Simulation summary

Crystal  Space group  Case  Functional  Remark  Result
Fe5Co4Pd  P4/m  (101) surface, 10.4 Å film  r²SCAN+rVV10  -  density of states N(E) averaged over approximately EF ± 0.2 eV 0.477 states/eV per atom; max. atomic spin moment ms 3.250 μB
ScZrN₂  P4/mmm  -  LDA  -  density of states N(E) averaged over approximately EF ± 0.2 eV 0.230 states/eV per atom; average Fermi velocity 8.700 10⁵ m/s
CaCo₄As₂  P4₂/mnm  (100)-oriented surface, 14.4 Å thick film  r²SCAN  -  density of states N(E) averaged over approximately EF ± 0.2 eV 0.478 states/eV per atom; spin polarization near the Fermi level -44.48 %; max. atomic spin moment ms 1.983 μB
Nb₇Ir₆  R3̄m  (101̄1)-oriented surface, 8.9 Å thick film  r²SCAN  -  density of states N(E) averaged over approximately EF ± 0.2 eV 0.967 states/eV per atom
Ca2Pd6Ga  C2/m  (001) surface, 17.6 Å film  MS-PBEl  -  density of states N(E) averaged over approximately EF ± 0.2 eV 0.409 states/eV per atom
La₂Pd₂SiAs  P6̄m2  (112̄0)-oriented surface, 8.6 Å thick film  r²SCAN+SOC  -  density of states N(E) averaged over approximately EF ± 0.2 eV 0.691 states/eV per atom
CoIn8  P-62m  -  HSE06  -  density of states N(E) averaged over approximately EF ± 0.2 eV 0.361 states/eV per atom
Ta2W2Mo  R-3m  -  OFR2  -  density of states N(E) averaged over approximately EF ± 0.2 eV 0.528 states/eV per atom
SrPt₂InSb  P2₁/m  -  HISS+SOC  -  density of states N(E) averaged over approximately EF ± 0.2 eV 0.412 states/eV per atom
Hf₂TiN  Immm  (010)-oriented surface, 6.1 Å thick film  MS0  -  density of states N(E) averaged over approximately EF ± 0.2 eV 0.695 states/eV per atom
NiAu₂  -  thin (001)-oriented layer, thickness of about 13 Å, with substitution of the outermost Au by Cu  LDA  -  density of states N(E) averaged over approximately EF ± 0.2 eV 0.927 states/eV per atom; spin polarization near the Fermi level -33.74 %; max. atomic spin moment ms 0.252 μB
ZrNbCGe  P-3m1  (11-20) surface, 6.5 Å film  r²SCAN  -  density of states N(E) averaged over approximately EF ± 0.2 eV 0.525 states/eV per atom
RuSn₂  I4/mcm  (100)-oriented surface, 6.4 Å thick film  PBEsol  -  density of states N(E) averaged over approximately EF ± 0.2 eV 0.443 states/eV per atom
Cu₃Zn  Pm3̄m  (111)-oriented surface, 8.4 Å thick film  HSE06  doubtful: the k-mesh, or the interpolation on it, may be too coarse  density of states N(E) averaged over approximately EF ± 0.2 eV 0.248 states/eV per atom
Ca6IrAg5  Cmmm  (010) surface, 7.6 Å film  r²SCAN+D3(BJ)-ATM  doubtful  density of states N(E) averaged over approximately EF ± 0.2 eV 0.534 states/eV per atom
BaAu2GaSi  P4/nmm  -  HSE06  -  density of states N(E) averaged over approximately EF ± 0.2 eV 0.357 states/eV per atom
PtPd3Ni4  I4/mmm  (100) surface, 9.4 Å film  r²SCAN  -  density of states N(E) averaged over approximately EF ± 0.2 eV 0.994 states/eV per atom; spin polarization near the Fermi level -69.80 %; max. atomic spin moment ms 1.117 μB
Zr₄CoAg  P4/mmm  -  HSE06  -  density of states N(E) averaged over approximately EF ± 0.2 eV 0.410 states/eV per atom; spin polarization near the Fermi level -23.15 %; max. atomic spin moment ms 1.700 μB
Co₈Au  I4/mmm  (001)-oriented surface, 5.3 Å thick film  HSE06  doubtful: the cells may be in different spin or electronic states, so their differences needn't come from the stated change  density of states N(E) averaged over approximately EF ± 0.2 eV 0.260 states/eV per atom; spin polarization near the Fermi level 14.09 %; max. atomic spin moment ms 2.192 μB
HfPd2Ag  P4/mmm  (110) surface, 12.0 Å film  r²SCAN+SOC  -  density of states N(E) averaged over approximately EF ± 0.2 eV 0.376 states/eV per atom
Ag8Al  I4/mmm  (001) surface, 6.1 Å film  HSE06  doubtful: the k-mesh, or the interpolation on it, may be too coarse  density of states N(E) averaged over approximately EF ± 0.2 eV 0.259 states/eV per atom
AgS₂  Pa3̄  (001)-oriented surface, 12.2 Å thick film  LDA  -  density of states N(E) averaged over approximately EF ± 0.2 eV 0.517 states/eV per atom
Sc₄GeTe₄  C2/m  (110)-oriented surface, 15.1 Å thick film  PBEsol  -  density of states N(E) averaged over approximately EF ± 0.2 eV 0.118 states/eV per atom
IrCo3Ni  R3m  (11-20) surface, 6.4 Å film  r²SCAN  -  density of states N(E) averaged over approximately EF ± 0.2 eV 0.916 states/eV per atom; spin polarization near the Fermi level -51.44 %; max. atomic spin moment ms 2.130 μB